Simulation summary

When GaAl2BN4 in P3m1 (at 9 GPa) is calculated with PBEsol, the volumetric change is -3.758 %. We ran PBEsol on Si3C in #156 (under 3 GPa) and found that its volumetric change is -3.277 %.